Calculations on the (101) face of In3Sr2Ba in P4/mmm (film thickness 7.7 Å) with PBEsol yield an electronic density of states near the Fermi level (within about 0.2 eV) of 0.626 states/eV per atom.
Calculations on the (11-20) face of PtCoFe in P-6m2 (film thickness 4.1 Å) with r2SCAN yield an electronic density of states near the Fermi level (within about 0.2 eV) of 0.779 states/eV per atom, a spin polarization around the Fermi energy of -63.30 % and a highest spin magnetic moment among all atomic sites of 3.203 Bohr magnetons.
With HSE06, we obtain for the (110) face of AlCoIrMg in F-43m (film thickness 12.6 Å) an electronic density of states near the Fermi level (within about 0.2 eV) of 0.331 states/eV per atom, a spin polarization around the Fermi energy of -16.16 % and a highest spin magnetic moment among all atomic sites of 1.867 Bohr magnetons.
With r2SCAN+rVV10, we obtain for the (110) surface of Ti2WNi in P4/mmm (4.4 Å film) (remark: doubtful) an electronic density of states near the Fermi level (within about 0.2 eV) of 1.186 states/eV per atom.
Calculations on the (110) face of CuYP in I41md (film thickness 4.1 Å) with r2SCAN+SOC yield an electronic density of states near the Fermi level (within about 0.2 eV) of 0.520 states/eV per atom.
With r2SCAN, we obtain for Al4InCo5 in P4/mmm an electronic density of states near the Fermi level (within about 0.2 eV) of 0.398 states/eV per atom.
Calculations on HfNi2Ge2 in P4/nmm with r2SCAN yield an electronic density of states near the Fermi level (within about 0.2 eV) of 0.415 states/eV per atom.
Calculations on the (100) face of AlTaY in P4/nmm (film thickness 10.1 Å) with r2SCAN+SOC yield an electronic density of states near the Fermi level (within about 0.2 eV) of 0.980 states/eV per atom.